First-principles data

## HfIn2 in P4/mmm
r2SCAN results
lattice constant a: 3.107 Å
lattice constant c: 7.292 Å

## defect chalcopyrite CoGa2S4, In-on-Co substitution, 20% In
r2SCAN results
lattice constant a: 5.328 Å
lattice constant c: 10.38 Å
mean distance from the doped site to its 4 nearest neighbours: 2.472 Å
change in volume per atom: 1.843 %

## Ti2Rh in I4/mmm, Lu-on-Ti substitution, 1 in 18
r2SCAN results
lattice constant a: 3.070 Å
lattice constant c: 9.874 Å
mean distance from the doped site to its 14 nearest neighbours: 2.956 Å
change in volume per atom: 2.040 %

## MgCdSeTe in R3m
r2SCAN results
lattice constant a: 4.429 Å
lattice constant c: 21.76 Å

## Zr5FeSb3 in P63/mcm, Co-on-Fe substitution, 1 in 4
PBEsol results
lattice constant a: 8.540 Å
lattice constant c: 5.726 Å
mean distance from the doped site to its 8 nearest neighbours: 2.642 Å
change in volume per atom: -0.042 %

## Gd3YO6 in R-3, Ti-on-Y substitution (site 2 of 2), 1 in 4
PBEsol results
lattice constant a: 9.563 Å
lattice constant c: 11.33 Å
mean distance from the doped site to its 6 nearest neighbours: 2.068 Å
change in volume per atom: -1.943 %

## Mg3Y2Au4, (10-10) thin film, about 8 Å thick (on the ordered crystal's own axes)
PBEsol results
lattice constant a: 4.726 Å
lattice constant b: 9.495 Å
mean distance to the nearest neighbour: 2.755 Å
height between the outermost atoms: 6.586 Å

## Na4MgSi2Se6 in C2
r2SCAN results
lattice constant a: 7.652 Å
lattice constant b: 11.86 Å
lattice constant c: 7.052 Å

## TiVS3 in P21/m, P substituting for S (4-fold site), 1 in 18
r2SCAN results
lattice constant a: 6.051 Å
lattice constant b: 3.325 Å
lattice constant c: 8.537 Å
mean distance from the doped site to its 4 nearest neighbours: 2.421 Å
change in volume per atom: 0.171 %

## K2HgGeI6 in R3, Cl-on-I substitution (next to 1 Ge), 1 in 24
HSE06 results
lattice constant a: 8.254 Å
lattice constant c: 24.57 Å
mean distance from the doped site to its nearest neighbour: 2.368 Å
change in volume per atom: -1.004 %

## galena (PbS) in Fm-3m
r2SCAN+rVV10 results
lattice constant a: 5.947 Å
experiment: a = 5.936 Å (cubic, 299 K)

## Ba2CaS3 in P-3m1, Na-on-Ba substitution, 1 in 8
r2SCAN results
lattice constant a: 4.341 Å
lattice constant c: 10.69 Å
mean distance from the doped site to its 6 nearest neighbours: 3.143 Å
change in volume per atom: -1.777 %

## BaTiBi3 in P63/mmc, Sr substituting for Ba, 1 in 6
r2SCAN results
lattice constant a: 7.593 Å
lattice constant c: 6.373 Å
mean distance from the doped site to its 12 nearest neighbours: 3.763 Å
change in volume per atom: -0.683 %

## Ga2AlN3 in P31m, Sn-on-Ga substitution (site 1 of 2), 1 in 12
r2SCAN results
lattice constant a: 5.508 Å
lattice constant c: 5.185 Å
mean distance from the doped site to its 4 nearest neighbours: 2.102 Å
change in volume per atom: 2.722 %

## stannite Cu2HgSiTe4, Pd-on-Cu substitution, 1 in 8
r2SCAN results
lattice constant a: 6.141 Å
lattice constant c: 11.94 Å
mean distance from the doped site to its 4 nearest neighbours: 2.621 Å
change in volume per atom: 0.465 %

## Mg3Zn3S4Se2 in Cm, Al-on-Zn substitution (site 1 of 3), 11.1% Al
r2SCAN results
lattice constant a: 14.60 Å
lattice constant b: 4.037 Å
lattice constant c: 9.416 Å
mean distance from the doped site to its 4 nearest neighbours: 2.343 Å
change in volume per atom: 0.732 %